Computed values

* orthorhombic Al3 Ru4 Si1 (space group Pmmm): PET-OMat-S (machine-learned potential) lowest optical phonon at the zone centre (negative if imaginary) 110.4 cm⁻¹
* hexagonal Li3 Nb4 (space group P6/mmm): DFT (r2SCAN) volume 17 Å³/atom
* trigonal C6 Ta5 V1 (space group P-3m1): r2SCAN+rVV10 density of states within about 0.4 eV of the Fermi level 0.340 states/eV per atom
* orthorhombic Be2 Hg1 Te4 Zn1 (space group Pmm2): r2SCAN+rVV10 energy of formation -0.4 eV/atom
* cubic Co2 Ga1 Ru1 (space group Fm-3m): HISS (remark: without LO-TO splitting) top optical phonon 239 cm-1
* HfScZn2 (space group Fm-3m): vdW-DF3-opt1 elastic constant C44 78.85 GPa, Poisson's ratio (Hill average) 0.305, longitudinal speed of sound in a polycrystal 4.487 km/s, transverse speed of sound in a polycrystal 2.378 km/s, elastic Debye temperature 305.0 K
* LaAs2O4I (space group P4/mmm): DFT (LDA) density of states within about 0.2 eV of the Fermi level 0.051 states/eV per atom
* bcc barium, +3% biaxial strain in the (001) plane, other dimensions held: hybrid DFT (HSE06) density of states within about 0.2 eV of the Fermi level 1.145 states/eV per atom, mean Fermi velocity 3.842 10⁵ m/s, energy relative to the unstrained cell 6.971 meV/atom, mean in-plane stress, positive in tension 0.492 GPa
* Ti2RhNi (space group P4/mmm): hybrid DFT (HSE06) elastic Debye temperature 379.2 K
* hexagonal Ca1 Cu1 Sb1 (space group P63/mmc): DFT (r2SCAN) (remark: without LO-TO splitting) top optical phonon 225 cm-1
* orthorhombic Co6 Sc3 Ti1 Zr2 (space group Cmmm), +2.4% biaxial strain in the (001) plane: DFT (r2SCAN) (remark: doubtful) volume 16 Å³/atom
* Zr2MoAu (space group Fm-3m): HISS density of states within about 0.2 eV of the Fermi level 0.714 states/eV per atom, mean Fermi velocity 4.091 10⁵ m/s